Calculated properties

| Compound | Space group | Functional | Remark | Enthalpy of mixing ΔH_mix from the I4̄2m end members Li₂InAlSe₄ and Li₂InAlS₄ [meV atom⁻¹] |
|---|---|---|---|---|
| Li2InAlSe2S2 | C2 | mBEEF | doubtful: it includes the strain energy of another functional's geometry | 3.231 |